DFT results

With DFT (r2SCAN), we obtain for Zr2Ir4GaSi3 (P-4m2) a mean interband ε2 from 800 to 2500 nm of 26.

With DFT (r2SCAN), we obtain for Ag4AuIn (No. 65) a mean interband ε2 from 800 to 2500 nm of 33.

Calculations on HfMoGa2 (Pnma) with DFT (r2SCAN) yield a mean interband ε2 from 800 to 2500 nm of 37.

With DFT (r2SCAN), we obtain for Rh5Sc2Si2Sn (No. 127) a mean interband ε2 from 800 to 2500 nm of 23.

With DFT (r2SCAN), we obtain for ScZrAu2Ga2 (P-6m2) a mean interband ε2 from 800 to 2500 nm of 27.

With DFT (r2SCAN), we obtain for CGe2Ru2Y2 (No. 12) a mean interband ε2 from 800 to 2500 nm of 27.

With DFT (r2SCAN), we obtain for CTeTi6 (No. 166) a mean interband ε2 from 800 to 2500 nm of 33.

Calculations on Hf2MoSn (P4/mmm) with DFT (r2SCAN) yield a mean interband ε2 from 800 to 2500 nm of 26.

Calculations on AsNTi2 (No. 160) with DFT (r2SCAN) yield a mean interband ε2 from 800 to 2500 nm of 42.

Calculations on LaNiSb (No. 187) with DFT (r2SCAN) yield a mean interband ε2 from 800 to 2500 nm of 18.

Calculations on Hf2MnB2 (P4/mbm) with DFT (r2SCAN) yield a mean interband ε2 from 800 to 2500 nm of 27.

With r²SCAN+rVV10, we obtain for AsHgSb (No. 156) a mean interband ε2 from 800 to 2500 nm of 28.

Calculations on Au8Cu2Pt (No. 12) with DFT (r2SCAN) yield a mean interband ε2 from 800 to 2500 nm of 13.

With DFT (r2SCAN), we obtain for Ge6Mn6Zr (No. 191) a mean interband ε2 from 800 to 2500 nm of 37.

Calculations on Ge2Ir2Sm (No. 129) with DFT (r2SCAN) yield a mean interband ε2 from 800 to 2500 nm of 32.

With DFT (r2SCAN), we obtain for As3Ni4PY2 (No. 115) a mean interband ε2 from 800 to 2500 nm of 34.

Calculations on CaRu2Al9 (P6/mmm) with DFT (r2SCAN) yield a mean interband ε2 from 800 to 2500 nm of 17.

Calculations on Sc2IrAuC (P4/mmm) with DFT (r2SCAN) yield a mean interband ε2 from 800 to 2500 nm of 32.

Calculations on GeIrZr2 (No. 11) with DFT (r2SCAN) yield a mean interband ε2 from 800 to 2500 nm of 29.

With DFT (r2SCAN), we obtain for Rh4YZn3 (No. 123) a mean interband ε2 from 800 to 2500 nm of 29.

With DFT (r2SCAN), we obtain for Co2Ni2Rh (No. 12) a mean interband ε2 from 800 to 2500 nm of 57.

With DFT (r2SCAN), we obtain for TiIrIn (C2/m) a mean interband ε2 from 800 to 2500 nm of 31.

Calculations on Ru2TiV (No. 123) with DFT (r2SCAN) yield a mean interband ε2 from 800 to 2500 nm of 29.

With DFT (r2SCAN), we obtain for SbSi3Zr5 (No. 193) a mean interband ε2 from 800 to 2500 nm of 35.

Calculations on Ti3ZnO (Cmcm) with DFT (r2SCAN) yield a mean interband ε2 from 800 to 2500 nm of 29.

With DFT (r2SCAN), we obtain for Sc3InAl2 (P4/mmm) a mean interband ε2 from 800 to 2500 nm of 28.

Calculations on LaNNi2P (No. 63) with DFT (r2SCAN) yield a mean interband ε2 from 800 to 2500 nm of 28.

With DFT (r2SCAN), we obtain for CHfSeTi (No. 164) a mean interband ε2 from 800 to 2500 nm of 33.

Calculations on FeGdSi (No. 129) with DFT (r2SCAN) yield a mean interband ε2 from 800 to 2500 nm of 25.

Calculations on Y4CSeS2 (P2/m) with DFT (r2SCAN) yield a mean interband ε2 from 800 to 2500 nm of 12.

With DFT (r2SCAN), we obtain for Au6Zn5 (No. 71) a mean interband ε2 from 800 to 2500 nm of 43.

Calculations on N2PdZr4 (No. 63) with DFT (r2SCAN) yield a mean interband ε2 from 800 to 2500 nm of 33.